Simulation summary

## Ca2WMoO6 (C2/m)
r2SCAN+U results
mean electron mass: 1.00 electron masses

## CaMn2C2 (I4/mmm)
r²SCAN results
field gradient Vzz (Ca): -2.60 ×10²¹ V/m²
field gradient's asymmetry (Ca): 0.00
quadrupole coupling size (Ca): 2.56 MHz
highest NQR line (Ca): 0.549 MHz
field gradient Vzz (Mn): 5.93 ×10²¹ V/m²
field gradient's asymmetry (Mn): 0.00